Ru substituting for Ni at the (110) twin boundary in MnP-type NiSi, substituting for Ni 2.7 Å from the boundary plane, one solute atom per 0.68 nm²
functional: r2SCAN
remark: not checked against measurements
E_seg relative to a substitutional site in bulk NiSi (negative if bound): 0.00 eV

S substituting for Ni at the coincidence interface of Pnma NiSi(010) with two sheets of graphene, substituting for Ni 0.8 Å from the interface plane, one solute atom per 1.13 nm², matched at 4:21 surface cells, rotated by 12.6°, graphene strained by 2.4% and 1%
functional: r2SCAN+rVV10
remark: not checked against measurements; an idealized interface, with no sites tried inside the graphene; the solute relaxes over 1 Å off that site
E_seg relative to a substitutional site in bulk NiSi (negative if bound): -4.48 eV